Computed values

With LAK, we obtain for ordered CoSi0.5Ge1.5 in Pn-3m (remark: doubtful: it includes the strain energy of another functional's geometry) a mixing enthalpy with respect to Fm-3m CoSi2 and Fm-3m CoGe2 of 40.69 meV/atom.